PbLaPaO2 (I4mm) / r2SCAN / E$_f$ -2.6 eV/atom
orthorhombic Ca$_3$La$_3$Pd$_4$ (Amm2) / r2SCAN / reflectivity for light of wavelength 450 nm 44 % / reflectivity for light of wavelength 550 nm 53 % / reflectivity for light of wavelength 633 nm 55 % / reflectivity for light of wavelength 650 nm 55 %
Ag2Au8Zn (C2/m) / r2SCAN / principal component of the electric field gradient at the silver site -1.04 ×10²¹ V/m² / silver electric field gradient (EFG) asymmetry parameter 0.61 / principal component of the electric field gradient at the zinc site 0.64 ×10²¹ V/m² / zinc electric field gradient (EFG) asymmetry parameter 0.76 / abs(C$_Q$) for Zn 1.90 MHz / maximum zinc nuclear quadrupole resonance (NQR) frequency 0.522 MHz
Ca2IrCuAl (Imm2) / r2SCAN / principal component of the electric field gradient at the calcium site -3.52 ×10²¹ V/m² / calcium electric field gradient (EFG) asymmetry parameter 0.67 / abs(C$_Q$) for Ca 3.47 MHz / maximum calcium nuclear quadrupole resonance (NQR) frequency 0.709 MHz / principal component of the electric field gradient at the copper site -8.33 ×10²¹ V/m² / copper electric field gradient (EFG) asymmetry parameter 0.47